Simulation summary

* the aqueous cleavage of the Si-O bond of Si(OSiH3)(OH)2-OSiH3 (a cluster model of SiO2) by acid hydrolysis with H3O⁺, 1 further explicit water, etchant at 1 mol/L, associative path: ωB97M-V/C-PCM//B3LYP-D4 (remark: this method missed its lab check; with so few waters the barrier may be far off) Gibbs energy barrier at 25 °C (largest rise from the reactants or any minimum reached first) 72.8 kJ/mol, log10 of the Eyring rate per bond in s⁻¹ (25 °C, 1 mol/L of etchant) 0.0
* a bilayer of α-In2Se3-type Al2Te3 (fourfold side down) on α-In2Se3-type Al2Te3 (fourfold side up) midway between AcBbA BcCaB and AcBbA CaAbC stacking, sites lettered from the bottom, anions in capitals: rev-vdW-DF2 (remark: not checked against measurements; sensitive to the choice of valence shells) energy relative to AcBbA BcCaB stacking 19.46 meV per unit cell, interlayer spacing between the facing atomic planes 3.622 Å
* AlAs (F-43m) at a substitutional Be doping level of 6.8×10²⁰ cm⁻³ (Al-site dopant fraction x = 3.12%), periodically doped with neutral impurities, r2SCAN cell parameters from before doping, excluding SOC: r2SCAN (remark: the same calculation in HSE06 missed its lab check) optical effective mass (undoped host with as many holes in rigid bands) 0.552 m_e, unscreened plasma energy (undoped host with as many holes in rigid bands) 1.31 eV
* bare monoclinic HfO2(001), surface Hf atom (bonded to 5 O, and to F and C of the adsorbate; 1.4 Å below the adsorbate-free surface's top heavy atom) beside reacted hexafluorobutadiene (split into C4F4 (on Hf and O) and 2 × F (on Hf)), coverage 0.95 per nm²: PBEsol ΔSCF on r2SCAN+rVV10 geometries (remark: its lab check passed, but had no case like this; the surface is metastable, as it has a lower form; other products may be lower; less sure for a transition metal in a compound) core-level Hf 4f7/2 binding-energy shift (relative to the substrate's own line) 0.26 eV